Calculated properties

We ran PBEsol on AsCa2Cl (space group P3m1, #156) and found that its density is 2.717 g/cm³, its mean distance to the nearest neighbour is 2.810 Å, its lattice constant a is 4.313 Å, its lattice constant c is 7.229 Å and its mean distance from the As site to its 6 nearest neighbours is 2.882 Å.
When VMn2 (space group P63/mmc) is calculated with PBEsol, the density is 7.815 g/cm³, the mean distance to the nearest neighbour is 2.378 Å, the lattice constant a is 4.595 Å, the lattice constant c is 7.476 Å and the mean distance from the V site to its 16 nearest neighbours is 2.716 Å.
When As3B2In (space group P-3m1, #164) is calculated with PBE+D3(BJ), the density is 5.781 g/cm³, the mean distance to the nearest neighbour is 2.133 Å, the lattice constant a is 3.375 Å, the lattice constant c is 21.03 Å and the mean distance from the In site to its first shell of neighbours is 2.448 Å.
We ran r2SCAN on Ge2O3Zn (space group C2/m, #12) and found that its density is 5.250 g/cm³, its mean distance to the nearest neighbour is 1.993 Å, its lattice constant a is 8.750 Å, its lattice constant b is 5.131 Å, its lattice constant c is 7.897 Å and its β of the conventional cell is 112.6 °.